optB88-vdW run on TcBr₃ [Pmmn, no. 59], neutral Br vacancy defect (site 3 of 4), 32 atoms/cell finished: electronic density of states near the Fermi level (within about 0.4 eV) = 0.968 states/eV per atom
WC run on V₆PtGa [Pm3̄, no. 200] finished: electronic density of states near the Fermi level (within about 0.4 eV) = 1.256 states/eV per atom